Simulation summary

| crystal | system | method | remark | quadrupole coupling C_Q of ¹¹⁵In [MHz] | field-gradient asymmetry η |
|---|---|---|---|---|---|
| amorphous ternary oxide containing indium and zinc in a mole ratio of 1 to 1 | In atom (with a share of the trapped electrons; neighbours O at 2.09, 2.15, 2.38 and 2.54 Å; nearest metal Zn at 2.61 Å; 3.06 Å from the defect) at interstitial H (charge -1; as a hydroxyl; nearest metals In at 2.7 Å, In at 2.7 Å, In at 2.9 Å, In at 3.1 Å and Zn at 3.1 Å) | LAK on r2SCAN geometries | such values missed their lab check, which had only other elements; a learned potential made the glass; it may ionize in a larger cell; metals trap two of the electrons, and in HSE06 such forms are almost never as stable as charge +1; includes a lasting rearrangement of the glass | -398 | 0.83 |
| a-In–Ga–Zn–O with cation ratio In:Ga:Zn = 10:1:1 | In atom (neighbours O at 2.07, 2.09, 2.21 and 2.37 Å; H at 1.78 Å; nearest metal Zn at 3.15 Å; 1.78 Å from the defect) at an O vacancy holding two H (charge 0; as two H on metals; the missing O was bonded to 3 In and 1 Zn; nearest metals In at 2.1 Å, In at 2.2 Å, Zn at 2.3 Å, In at 3.1 Å and In at 3.2 Å) | HSE06 on r2SCAN geometries | such values missed their lab check, which had only other elements; a learned potential made the glass | 249 | 0.32 |